When the V_O (q = 0) defect (site 3 of 3) in ordered Zr₀.₂₅Ti₀.₇₅O₂ (space group C222) (supercell of 36 atoms) is calculated with r²SCAN, the largest spin moment on one atom is 0.218 μB.